Simulation summary

With r2SCAN+U shifted to the HSE06 gap, we obtain for SrAg2FeF8 (P2/m) a refractive index in the long-wavelength limit of 2.30, a high-frequency relative permittivity of 5.31, an index of refraction at 589 nm of 1.50, a static electronic birefringence of 1.571, a birefringence Δn at 589 nm of 0.776 and an optical absorption edge at 1 μm⁻¹ (direct transitions only) of 0.86 eV.
Calculations on MgNiRhAl (F-43m) with r2SCAN meta-GGA yield an elastic shear modulus of 60.9 GPa, a Young modulus of 161 GPa, a lateral contraction ratio ν of 0.33, a D_calc of 6.70 g/cm^3, a bulk modulus under hydrostatic loading of 154 GPa and a universal anisotropy index (5G_V/GR + KV/KR − 6) of 2.2.
Calculations on Ta2FeGa3 (P63/mmc) with r2SCAN meta-GGA yield an ε″ (interband, 3 eV) of 17 and an ε″ (interband, 5 eV) of 11.
With r2SCAN meta-GGA, we obtain for Li2Mg3PuO6 (C2/m) a density-of-states mass of conduction electrons of 9.8 mₑ, a 300 K effective density of conduction-band states NC of 7.7e+20 cm⁻³, an energy difference from the first conduction band to the next with the same spin of 0.53 eV, an energy separation to the opposite-spin conduction band minimum of 1.05 eV, an effective mass of holes of 9.6 mₑ and a valence band DOS mass of 5.9 mₑ.
Calculations on BiSc4Te3 (Cmmm) with r2SCAN+rVV10 yield a Bi 6s orbital occupancy per atom of 1.7, a barycentre of the filled part of the Bi 6s band referenced to the Fermi energy of -11.69 eV, a Bi 6p orbital occupancy per atom of 4.0, a barycentre of the filled part of the Bi 6p band referenced to the Fermi energy of -3.09 eV, a Sc 3d orbital occupancy per atom of 1.9 and a barycentre of the filled part of the Sc 3d band referenced to the Fermi energy of -2.78 eV.
With r2SCAN+rVV10, we obtain for 2H-lanthanum(II) bromide a me* in the ab plane of 2.1 mₑ.
Calculations on Ba5Pd2Au (I4/mcm) with r2SCAN meta-GGA yield an ε″ (interband, 3 eV) of 5.7 and an ε″ (interband, 5 eV) of 4.0.
With r2SCAN meta-GGA, we obtain for Ca3InO (Pm-3m) a real part ε1 of the complex permittivity for 633 nm light of 5.9 and an imaginary part of the dielectric constant at a wavelength of 633 nm of 5.0.